Calculated properties

According to scalar-relativistic MP2, an isolated system of one neutral phosphorus atom and one neutral potassium atom (lowest electronic state found, relative to the separate atoms) (remark: not checked against measurements) has an interatomic potential energy U(r) at r = 2 Å of 2.184 eV, an interatomic potential energy U(r) at r = 2.2 Å of 0.792 eV, an interatomic potential energy U(r) at r = 2.4 Å of -0.132 eV and an interatomic potential energy U(r) at r = 2.6 Å of -0.614 eV.

At the detailed balance with unit sticking on rev-vdW-DF2 level, CH3CHNCH3 adsorbed on Si-terminated IrSi(011) (axes b < a < c) (remark: this method missed its lab check on binding energies) shows a log10 k<sub>des</sub> (s⁻¹) at 200 °C of 0.1, a log10 k<sub>des</sub> (s⁻¹) at 300 °C of 3.0 and a log10 k<sub>des</sub> (s⁻¹) at 400 °C of 5.1.